TaCl5 on F-functionalized α-cristobalite SiO2(101) (4.9 F per nm²), intact molecule, surface coverage 0.61 nm^-2 by RPBE-D3//r2SCAN+rVV10 (remark: not checked against measurements) -> ΔE_ads (negative means binding) -0.38 eV
MoCl5 adsorbed on Si-terminated tetragonal MoSi2(112) precovered with 4.8 Cl per nm², 1.24 nm² cell by optB88-vdW//rev-vdW-DF2 (remark: the same calculation in rev-vdW-DF2 missed its lab check on clean surfaces; the surface itself rearranges; the layer rearranges into a higher form than its reference, and a lower one may exist; it may split as it lands) -> binding energy to the surface (negative if bound) -1.34 eV